DFT results

| Crystal | Symmetry | Method | Vibrational free energy (50 K) [meV/atom] | Vibrational free energy (100 K) [meV/atom] | Vibrational free energy (200 K) [meV/atom] | Vibrational free energy (298 K) [meV/atom] | Vibrational free energy (600 K) [meV/atom] | Vibrational free energy (1000 K) [meV/atom] |
|---|---|---|---|---|---|---|---|---|
| orthorhombic Rb₂MnO₄ | Pnma | r²SCAN+U | 56 | 51 | 32 | 4 | -118 | -336 |
| ThCu2 | P6/mmm | DFT-r2SCAN | 21 | 14 | -12 | -50 | -211 | -485 |
| triclinic Sr₄ZrN₄ | P1̄ | DFT-r2SCAN | 46 | 43 | 29 | 5 | -109 | -316 |
| NiTiTeO6 | P-31c | r²SCAN+U | 74 | 73 | 66 | 52 | -24 | -180 |
| monoclinic NbV₃O₈ | Cm | r²SCAN+U | 73 | 72 | 65 | 51 | -27 | -185 |
| trigonal Hf₆N | P3̄1m | DFT-r2SCAN | 31 | 26 | 5 | -27 | -169 | -415 |
| orthorhombic AlPS₄ | I222 | r²SCAN+rVV10 | 53 | 50 | 35 | 12 | -97 | -299 |
| orthorhombic Ho₂HfS₅ | Pnma | DFT-r2SCAN | 37 | 33 | 17 | -10 | -134 | -357 |
| monoclinic La₅Pt₂O₁₂ | C2/m | DFT-r2SCAN | 56 | 54 | 43 | 24 | -73 | -258 |
| rhombohedral MgZrO₃ | R3̄ | DFT-r2SCAN | 68 | 67 | 61 | 47 | -32 | -192 |
| tetragonal ordered ZnGe₀.₅Si₀.₅N₂ | I4̄2m | DFT-r2SCAN | 85 | 84 | 78 | 65 | -5 | -150 |
| rhombohedral GdCuO₃ | R3̄c | DFT-r2SCAN | 58 | 56 | 45 | 25 | -72 | -256 |
| monoclinic SnTaO₃ | C2 | DFT-r2SCAN | 61 | 58 | 44 | 23 | -79 | -270 |
| tetragonal AgCd₂AlS₄ | I4̄2m | DFT-r2SCAN | 36 | 31 | 11 | -19 | -154 | -391 |
| monoclinic BaCuInF₇ | C2/c | DFT-r2SCAN | 45 | 41 | 26 | 1 | -115 | -327 |
| monoclinic TaF₅ | C2/m | r²SCAN+rVV10 | 56 | 53 | 38 | 16 | -93 | -292 |
| tetragonal Na₂MnGe₂Se₆ | I4/mcm | r²SCAN+rVV10 | 26 | 20 | -5 | -40 | -193 | -454 |
| rhombohedral ZnSnF₆ | R3̄ | DFT-r2SCAN | 52 | 49 | 37 | 15 | -89 | -285 |
| hexagonal NaBaP | P6̄2m | r²SCAN+rVV10 | 25 | 21 | -2 | -36 | -183 | -437 |
| kukharenkoite-(La) (Ba₂La(CO₃)₃F) | - | DFT-r2SCAN | 92 | 90 | 79 | 60 | -29 | -197 |
| cubic Ag₃CrO₄F | P4̄3m | DFT-r2SCAN | 49 | 43 | 21 | -10 | -143 | -375 |
| monoclinic FeBr₂·4H₂O | P2₁/c | r²SCAN+U+rVV10 | 184 | 182 | 171 | 155 | 75 | -73 |
| cubic Sr₂Ge | Fm3̄m | DFT-r2SCAN | 18 | 11 | -18 | -58 | -226 | -510 |
| NaSr3RuO6 | R-3c | DFT-r2SCAN | 55 | 53 | 42 | 23 | -74 | -260 |
| orthorhombic Sr₂ZnScO₅ | Cmc2₁ | DFT-r2SCAN | 50 | 48 | 36 | 16 | -86 | -279 |
| NaSbCl2F4 | P42/m | DFT-r2SCAN | 44 | 39 | 20 | -8 | -135 | -361 |
| LaGeS3 | P21/c | DFT-r2SCAN | 36 | 32 | 14 | -14 | -143 | -372 |
| monoclinic Nb₂NiSe₂S₄ | C2/m | r²SCAN+rVV10 | 42 | 39 | 25 | 1 | -113 | -322 |
| monoclinic BiNbO₄ | C2/c | DFT-r2SCAN | 59 | 57 | 44 | 24 | -76 | -264 |
| tetragonal LaCrAsO | P4/nmm | DFT-r2SCAN | 38 | 35 | 18 | -9 | -133 | -355 |
| zircon-type TmPO₄ | - | DFT-r2SCAN | 90 | 89 | 81 | 68 | -5 | -154 |
| orthorhombic Al₅O₃N₃ | Pmm2 | DFT-r2SCAN | 96 | 95 | 91 | 83 | 26 | -102 |